* PbNbNO2 [P4/mmm], at 12 GPa: r2SCAN relative volume variation -5.113 %